Simulation summary

Ba3 Bi1 O9 Ru2 in P3̄m1, trigonal / WC / density of states within about 0.4 eV of the Fermi level 0.582 states/eV per atom